Within vdW-DF2, Zn2LaAuTe4 [P2/m, #10] (P = 3 GPa) is found to have a D(E) averaged from about 0.2 eV below to about 0.2 eV above E_F of 0.241 states/eV per atom.